Simulation summary

Calculations on the Pd-Al compound PdAl$_{6}$ in Cmcm with r2SCAN meta-GGA yield a D$_{calc}$ of 3.96 g cm⁻³. With r2SCAN meta-GGA, we obtain for cobalt silicide (Co$_{2}$Si$_{3}$) in P-4c2 a D$_{calc}$ of 5.63 g cm⁻³. Calculations on iron nickel germanide (Fe$_{2}$NiGe$_{2}$) in Pmma with r2SCAN meta-GGA yield a D$_{calc}$ of 7.96 g cm⁻³. With r2SCAN meta-GGA, we obtain for the Pd-Cu-Ag compound Pd$_{5}$CuAg$_{2}$ in I4/mmm (remark: elastically unstable) a D$_{calc}$ of 11.1 g cm⁻³. With r2SCAN+rVV10, we obtain for platinum gold selenide (PtAuSe$_{4}$) in C2/m a D$_{calc}$ of 9.51 g cm⁻³. Calculations on silver zinc fluoride (AgZn$_{2}$F$_{6}$) in C2/m with r2SCAN meta-GGA (remark: elastically unstable) yield a D$_{calc}$ of 5.18 g cm⁻³. Calculations on barium niobium oxide (Ba$_{8}$Nb$_{7}$O$_{24}$) in P3m1 with r2SCAN meta-GGA yield a D$_{calc}$ of 6.27 g cm⁻³. With r2SCAN meta-GGA, we obtain for the Sr-Pd-Pt-Sn compound Sr$_{2}$Pd$_{3}$PtSn$_{4}$ in P-4m2 a D$_{calc}$ of 8.32 g cm⁻³. Calculations on the Mg-In-Ga compound Mg$_{6}$In$_{12}$Ga in R-3 with r2SCAN meta-GGA yield a D$_{calc}$ of 5.76 g cm⁻³. With r2SCAN meta-GGA, we obtain for the Ti-V-Pd compound TiV$_{5}$Pd$_{2}$ in P-4m2 a D$_{calc}$ of 7.55 g cm⁻³. Calculations on the Hf-Nb-Zn compound Hf$_{4}$NbZn$_{3}$ in P4/mmm with r2SCAN meta-GGA (remark: elastically unstable) yield a D$_{calc}$ of 11.3 g cm⁻³. Calculations on barium manganese palladium oxide (Ba$_{2}$MnPdO$_{6}$) in R-3m with r2SCAN+U yield a D$_{calc}$ of 6.61 g cm⁻³. With r2SCAN meta-GGA, we obtain for barium rhodium tin antimonide (BaRh$_{2}$SnSb) in P4/nmm a D$_{calc}$ of 8.35 g cm⁻³. Calculations on the Sr-Ni-Cu-Sn compound Sr$_{2}$NiCu$_{3}$Sn$_{4}$ in P-4m2 with r2SCAN meta-GGA yield a D$_{calc}$ of 6.84 g cm⁻³. With r2SCAN meta-GGA, we obtain for zirconium gold antimonide (ZrAuSb$_{2}$) in Amm2 (remark: elastically unstable) a D$_{calc}$ of 9.58 g cm⁻³. With r2SCAN meta-GGA, we obtain for the Ti-Pd compound Ti$_{3}$Pd$_{7}$ in C2/m a D$_{calc}$ of 9.89 g cm⁻³.